compound & space group & case & theory & remark & E_surf [J/m^2] \\
\hline
CoPd2 & C2/m, no. 12 & (100) slab, 14.5 Å thick & HSE06 & doubtful: it includes the strain energy of another functional's geometry & 1.47 \\
Sc2Hf2Zr & R-3m, no. 166 & (10-11) slab, 8.2 Å thick & PBEsol & - & 1.65 \\
InBi3Te4 & I4/mmm, no. 139 & (100) slab, 9.6 Å thick & r2SCAN & - & 0.19 \\
Sc4Pd2AuGa & R-3m, no. 166 & (10-10) slab, 4.0 Å thick & MS1 & doubtful: it includes the strain energy of another functional's geometry & 1.46 \\
CaPdCd & Pnma, no. 62 & (010) slab, 8.6 Å thick & r2SCAN & - & 0.93 \\
CoPdNi2 & R3m, no. 160 & (11-20) slab, 3.8 Å thick & EAM (force field) & - & 1.94 \\
TiNb & Pm-3m, no. 221 & (110) slab, 18.2 Å thick & HSE06 & doubtful: it includes the strain energy of another functional's geometry & 1.86 \\
Ag8Al & I4/mmm, no. 139 & (100) slab, 8.5 Å thick & EAM (force field) & - & 1.09 \\
CdHg3S2Te2 & R3m & (11-20) surface, 10.9 Å film & HSE06 & doubtful: it includes the strain energy of another functional's geometry & 0.10 \\
Mo2Ni & I4/mcm & (101) surface, 5.5 Å film & r2SCAN & - & 2.86 \\
Pt2Al3 & P-3m1, no. 164 & (11-20) slab, 6.3 Å thick & MEAM (force field) & - & 1.16 \\
Ta3Mo5 & I4/mmm, no. 139 & (100) slab, 6.7 Å thick & EAM (force field) & - & 2.18 \\
CaRuSn & P4/nmm, no. 129 & (100) slab, 13.5 Å thick & BLYP & doubtful: it includes the strain energy of another functional's geometry & 0.80 \\
xenotime-type dysprosium arsenate & - & (110) slab, 5.0 Å thick & SOGGA & doubtful: it includes the strain energy of another functional's geometry & 0.79 \\
InGaAlP3 & Cmc21, no. 36 & (110) slab, 7.7 Å thick & r²SCAN+D3(BJ) & - & 0.92 \\
CaMg2S3 & P-3m1, no. 164 & (11-20) slab, 9.4 Å thick & LDA & doubtful: it includes the strain energy of another functional's geometry & 1.07 \\
Ga3Al2N2As3 & R3m, no. 160 & (11-20) slab, 5.5 Å thick & HSE03 & doubtful: it includes the strain energy of another functional's geometry & 0.42 \\
CsZnBr3 & C2/m, no. 12 & (001) slab, 11.6 Å thick & r2SCAN & - & 0.07 \\
thorium nitride fluoride & R-3m, no. 166 & (10-10) slab, 4.6 Å thick & r2SCAN & - & 1.59 \\
CdIn4Sb4S & R3m & (11-20) surface, 4.5 Å film & SevenNet-0 (machine-learned potential) & - & 0.23 \\
Pd2Ni2AgIn5 & P3m1, no. 156 & (11-20) slab, 6.6 Å thick & r2SCAN & - & 1.01 \\
Mg2IrAl3 & P63/mmc, no. 194 & (10-10) slab, 13.6 Å thick & r²SCAN+D3(BJ)-ATM & - & 1.15 \\
Cr2As & P4/nmm & (001) surface, 6.2 Å film & LDA & doubtful: it includes the strain energy of another functional's geometry & 1.37 \\
TiPdNiSn & F-43m, no. 216 & (110) slab, 4.4 Å thick & r²SCAN+rVV10 & - & 1.58 \\